First-principles data

According to r2SCAN+rVV10 shifted to the HSE06 gap, C22H22O4 (P-1, No. 2) has a RI (long-wavelength limit) of 1.80, an ε_inf of 3.23, a real part of the complex refractive index at 589 nm of 1.87, an optical birefringence (λ → ∞) of 0.493, a birefringence Δn at 589 nm of 0.606 and a reciprocal dispersive power of 12.
According to r2SCAN shifted to the HSE06 gap, KRaYB2O6 (R3m, No. 160) has a RI (long-wavelength limit) of 1.73, an ε_inf of 2.98, a real part of the complex refractive index at 589 nm of 1.75, an optical birefringence (λ → ∞) of 0.056, a birefringence Δn at 589 nm of 0.059 and a reciprocal dispersive power of 59.
According to r2SCAN+rVV10 shifted to the HSE06 gap, CaC2S2O6F6 (R-3) has a RI (long-wavelength limit) of 1.47, an ε_inf of 2.16, a real part of the complex refractive index at 589 nm of 1.48, an optical birefringence (λ → ∞) of 0.041, a birefringence Δn at 589 nm of 0.041 and a reciprocal dispersive power of 82.
At the r2SCAN+U shifted to the HSE06 gap level, Rb2V3F8 (C2/m) shows a RI (long-wavelength limit) of 1.47, an ε_inf of 2.15, a real part of the complex refractive index at 589 nm of 1.48, an optical birefringence (λ → ∞) of 0.006, a birefringence Δn at 589 nm of 0.007 and a reciprocal dispersive power of 60.